Simulation summary

Crystal, Space group, Case, Theory, ΔE_f [eV]
Ta13Mo3, Amm2, "neutral Ta vacancy (site 5 of 7), 32-atom cell, Ta-rich", r2SCAN, 3.67